Crystal & Space group & System & Functional & Remark & Result \\
\hline
Pb3 Se4 Zn1 & Pm3̄m & - & optB88-vdW & - & density of states within about 0.4 eV of the Fermi level 0.239 states/eV per atom \\
Co1 Hf1 Si1(001) & Pnma & thickness t = 10.5 Å & BEEF-vdW & - & density of states within about 0.2 eV of the Fermi level 0.870 states/eV per atom \\
Co3 Ni1 & Pmmn & - & EAM (force field) & - & volume 11.5 Å³/atom \\
BiNbO₄ (bismuth niobate) & P1̄ & - & optPBE-vdW & doubtful: it includes the strain energy of another functional's geometry & formation energy -2.35 eV/atom \\
Hf2 Se10 Ti1 Zr2 & P3m1 & point defect Zr_{Hf}× (site 1 of 2), 45-site supercell, all Δμ = 0 relative to the elemental phases & DFT (LDA) & doubtful: it includes the strain energy of another functional's geometry & formation energy -0.06 eV \\
SnGeSi4 & I-4m2 & (100) surface, 4.0 Å film, hydrogen-capped & DFT (PBEsol) & - & electron affinity 3.26 eV \\
BeCd4S5 & I-4 & Te substituting for S (next to 4 Cd), 1 in 15 & mBJ & - & calculated widest gap near the Fermi level 2.720 eV; calculated gap between filled and empty levels 2.720 eV \\
MgNi2Al & Fm-3m & neutral Ni-on-Al antisite, 32-atom cell, from the pure elements & DFT (r2SCAN) & - & formation energy 1.78 eV \\
Au1 K1 P1 Rb1 & Ama2 & point defect As_{P}, 1-in-8 replacement & hybrid DFT (HSE06) & - & calculated widest gap near the Fermi level 1.555 eV; calculated gap between filled and empty levels 1.555 eV \\
CaMgPt2Al & - & (100) film, about 10 Å thick, with Ga for the outermost Al & DFT (PBEsol) & - & work function 3.76 eV \\
CoGe₂ (cobalt digermanide) & C2/m & (100) face, thickness t = 7.2 Å & SOGGA & - & work function 4.59 eV \\
La2 Pd2 Pt1 & Immm & - & hybrid DFT (HSE06) & doubtful: it includes the strain energy of another functional's geometry & formation energy -1.06 eV/atom \\
beta-nickel(II) pyrophosphate(110) & - & thickness t = 5.0 Å & BEEF-vdW & not the ground state & ionization potential 7.04 eV \\
Cu2 Hg1 S4 Si1 & Pmn2₁ & point defect Pt_{Hg}, 1-in-4 replacement & DFT (r2SCAN) & - & substitution energy 1.15 eV \\
Ag1 Mg1 Pd1 Sr1 & R3m & point defect Pt_{Pd}, 1-in-8 replacement & hybrid DFT (HSE06) & - & substitution energy -0.32 eV \\
Hf1 O6 Pd2 & P3̄1m & - & hybrid DFT (HSE06) & - & calculated band gap 2.83 eV \\